Ge2Sb4SeTe7 [No. 6], Br_Te (site 2 of 7), 1 of 14 replaced by rev-vdW-DF2 → calculated gap between filled and empty levels 0.000 eV
In5GaP4Sb2 [No. 6], Al_In (site 1 of 5), 1 of 10 replaced by mBEEF → calculated gap between filled and empty levels 0.056 eV
β-As2Te3, Rh_Te (6-fold site), 1 of 21 replaced by DFT-LDA → calculated gap between filled and empty levels 0.000 eV
SnSi5C6 [No. 115], V_Sn^{0}, 48-atom simulation cell by DFT-LDA (remark: doubtful: the moment doesn't fit the electron count, so bands are partly filled on this k-mesh) → calculated gap between filled and empty levels 0.000 eV